{"compound": "Pd5AuH4", "space_group": "C2/m", "method": "DFT (r2SCAN)", "average Pd Bader charge [e]": 0.13, "average Au Bader charge [e]": -0.15, "average H Bader charge [e]": -0.13}
{"compound": "Co₂NbIn", "space_group": "P4/mmm", "method": "DFT (r2SCAN)", "average Co Bader charge [e]": -0.58, "average Nb Bader charge [e]": 1.01, "average In Bader charge [e]": 0.15}
{"compound": "Nd2Te4O11", "space_group": "C2/c", "method": "DFT (r2SCAN)", "average Nd Bader charge [e]": 2.32, "average Te Bader charge [e]": 2.35, "average O Bader charge [e]": -1.27}
{"compound": "Lu₃SbO₇", "space_group": "P1̄", "method": "DFT (r2SCAN)", "average Lu Bader charge [e]": 2.23, "average Sb Bader charge [e]": 3.08, "average O Bader charge [e]": -1.40}
{"compound": "YTa₃C₄", "space_group": "Cmmm", "method": "DFT (r2SCAN)", "average Y Bader charge [e]": 1.75, "average Ta Bader charge [e]": 2.02, "average C Bader charge [e]": -1.95}
{"compound": "Fe₃RhO", "space_group": "Pm3̄m", "method": "DFT (r2SCAN)", "average Fe Bader charge [e]": 0.73, "average Rh Bader charge [e]": -0.88, "average O Bader charge [e]": -1.29}
{"compound": "Y₂Pt₆Ge", "space_group": "C2/m", "method": "DFT (r2SCAN)", "average Y Bader charge [e]": 1.86, "average Pt Bader charge [e]": -0.73, "average Ge Bader charge [e]": 0.66}
{"compound": "Eu(SCN)2", "space_group": "C2/c", "method": "DFT (r2SCAN)", "average Eu Bader charge [e]": 1.64, "average C Bader charge [e]": 0.53, "average N Bader charge [e]": -1.48, "average S Bader charge [e]": 0.13}
{"compound": "Hf₃SiN", "space_group": "Cmcm", "method": "DFT (r2SCAN)", "average Hf Bader charge [e]": 1.32, "average Si Bader charge [e]": -2.00, "average N Bader charge [e]": -1.96}
{"compound": "BaPt₄Ga₂", "space_group": "P4₂/mnm", "method": "DFT (r2SCAN)", "average Ba Bader charge [e]": 1.25, "average Pt Bader charge [e]": -0.62, "average Ga Bader charge [e]": 0.62}
{"compound": "Zr₂CoNi", "space_group": "P1̄", "method": "DFT (r2SCAN)", "average Zr Bader charge [e]": 1.40, "average Co Bader charge [e]": -1.42, "average Ni Bader charge [e]": -1.37}
{"compound": "Fe2Mo3O12", "space_group": "Pbcn", "method": "r²SCAN+U", "average Fe Bader charge [e]": 2.07, "average Mo Bader charge [e]": 2.81, "average O Bader charge [e]": -1.05}
{"compound": "Eu2Si", "space_group": "Pnma", "method": "DFT (r2SCAN)", "average Eu Bader charge [e]": 1.09, "average Si Bader charge [e]": -2.19}
{"compound": "Y₃Bi", "space_group": "P4₂/n", "method": "r²SCAN+rVV10", "average Y Bader charge [e]": 0.75, "average Bi Bader charge [e]": -2.21}
{"compound": "Al₂Se₂IBr", "space_group": "Cm", "method": "r²SCAN+rVV10", "average Al Bader charge [e]": 2.24, "average Se Bader charge [e]": -1.48, "average I Bader charge [e]": -0.72, "average Br Bader charge [e]": -0.79}
{"compound": "Na₂CaCuF₆", "space_group": "P2₁/c", "method": "r²SCAN+U", "average Na Bader charge [e]": 0.91, "average Ca Bader charge [e]": 1.67, "average Cu Bader charge [e]": 1.44, "average F Bader charge [e]": -0.82}